{"compound": "Hf2TaC3", "space_group": "Immm", "method": "GGA-PBEsol", "remark": "doubtful: it includes the strain energy of another functional's geometry", "ΔH_mix relative to TaC (Fm-3m) and HfC (Fm-3m) [meV per atom]": -33.87}